DFT results

r²SCAN+rVV10//rev-vdW-DF2 predicts that the reaction Rh(EtCp)(cod)* → Rh(cod)* + (EtCp)* on Rh(211) precovered with 11.2 H per nm² (1.78 nm² cell, cod: 1,5-cyclooctadiene) (remark: the same calculation in rev-vdW-DF2 missed its lab check on clean surfaces' barriers; the slab's lower magnetic state isn't used) has a transition-state energy referenced to the vapour-phase reactant of -2.81 eV.
RPBE//rev-vdW-DF2 gives the reaction Ir(C2H4)2(Cp)* → Ir(cyclo[CCHCHCHCH])(C2H4)2* + H* on Ir(111) precovered with 5.6 NH per nm² (1.61 nm² cell) (remark: counts from the reactant's rearranged layer; the search may have missed a lower arrangement of the layer) a transition-state energy referenced to the vapour-phase reactant of 1.44 eV.
optB88-vdW//rev-vdW-DF2 predicts that MoO2Br2* dissociation into MoOBr2* and O* on the Si-terminated (112) surface of tetragonal MoSi2 with 5.6 preadsorbed I atoms per nm² (1.24 nm² surface supercell) (remark: the same calculation in rev-vdW-DF2 missed its lab check on clean surfaces' barriers; the barrier may be too high, as the path starts above the reactants' lowest state; the surface itself rearranges; the layer rearranges into a higher form than its reference, and a lower one may exist; the search may have missed a lower arrangement of the layer) has a transition-state energy referenced to the vapour-phase reactant of -1.10 eV and a ΔETS relative to the clean surface (gas-phase reference for both) of 1.63 eV.
RPBE//rev-vdW-DF2 predicts that the reaction MoCp(CO)2(NO)* → MoCp(CO)(NO)* + CO* on Mo(321) precovered with 10.8 H per nm² (1.67 nm² surface supercell) has a transition-state energy referenced to the vapour-phase reactant of -0.98 eV and a ΔETS relative to the clean surface (gas-phase reference for both) of 1.82 eV.
rev-vdW-DF2 gives the reaction H2O* → OH* + H* on Ru(0001) precovered with 3.1 Me-amd per nm² (1.59 nm² cell, Me-amd: N,N'-dimethylacetamidinate) (remark: this method missed its lab check on clean surfaces' barriers; any barrier to entering the layer is left out) a transition-state energy referenced to the vapour-phase reactant of -0.01 eV.
RPBE//rev-vdW-DF2 gives the elementary step SiCl(CH3)3* + * → SiCl(CH3)2* + CH3* on Ni(111) (remark: a lower path, on which other bonds change too, may exist) a transition-state energy referenced to the vapour-phase reactant of 2.23 eV.
rev-vdW-DF2 gives the dissociative step C2H2* → 2 CH* on the Si-terminated Mo3Si(110) slab precovered to 11.8 N nm⁻² (1.35 nm² surface supercell) (remark: this method missed its lab check on clean surfaces' barriers; the layer has a lower arrangement that the search missed; the surface itself rearranges; the layer rearranges into a lower form than its reference; may include a further rebuilding of the surface; any barrier to entering the layer is left out) a transition-state energy referenced to the vapour-phase reactant of -0.97 eV.
RPBE//rev-vdW-DF2 gives the reaction AlH2(EtCp)* → AlH(EtCp)* + H* on Al-terminated NiAl(100) a transition-state energy referenced to the vapour-phase reactant of -1.16 eV.
r²SCAN+rVV10//rev-vdW-DF2 gives the reaction Cu(P(CH3)3)(acac)* → Cu(P(CH3)3)* + acac* on Al-terminated θ-CuAl2(001) precovered with 15.9 Al per nm² (1.83 nm² cell, acac: acetylacetonate) (remark: the same calculation in rev-vdW-DF2 missed its lab check on clean surfaces' barriers; the saddle has no imaginary mode on a rigid slab) a transition-state energy referenced to the vapour-phase reactant of -3.04 eV.
rev-vdW-DF2 predicts that Nb(CH3)3Cl2(ads) → Nb(CH2)(CH3)2Cl2(ads) + H(ads) on Si-terminated NbSi2(10-12), CH3-precovered at 6.5 nm⁻² (1.53 nm² surface supercell) (remark: this method missed its lab check on clean surfaces' barriers; the barrier may be far too high, as the path may not begin at the reactant's lowest pose; the saddle has no imaginary mode on a rigid slab; the surface itself rearranges; the layer rearranges into a higher form than its reference, and a lower one may exist; may include a further rebuilding of the surface) has a transition-state energy referenced to the vapour-phase reactant of 0.45 eV.
rev-vdW-DF2 predicts that SiHCl3* → SiHCl2* + Cl* on Br-precovered, Si-terminated TaSi2(10-12) (7.9 Br/nm²) (1.53 nm² surface supercell) (remark: this method missed its lab check on clean surfaces' barriers; the layer has a lower arrangement that the search missed; the surface itself rearranges; the layer rearranges into a higher form than its reference, and a lower one may exist; may include a further rebuilding of the surface; only an estimate, as no saddle converged) has a transition-state energy referenced to the vapour-phase reactant of 2.13 eV.
rev-vdW-DF2 gives the reaction Co(iPr-amd)2* → Co(iPr-amd)* + iPr-amd* on Si-terminated CoSi2(111) precovered with 6.1 Co per nm² (1.49 nm² cell, iPr-amd: N,N'-diisopropylacetamidinate) (remark: this method missed its lab check on clean surfaces' barriers; DFT didn't follow the whole path) a transition-state energy referenced to the vapour-phase reactant of -3.44 eV.